{"compound": "Y3Zn4Al7", "space_group": "P-1", "system": "point defect V_{Zn}^{0} (9-fold site), 28-atom cell", "method": "DFT (r2SCAN)", "average outward relaxation of the first-neighbor shell around the defect [Å]": -0.086, "maximum atomic displacement in the host lattice [Å]": 0.311}
{"compound": "Fe9Pt2Ni", "space_group": "P4/mmm", "system": "point defect V_{Ni}^{0}, 48-atom cell", "method": "DFT (PBEsol)", "average outward relaxation of the first-neighbor shell around the defect [Å]": -0.046, "maximum atomic displacement in the host lattice [Å]": 0.089}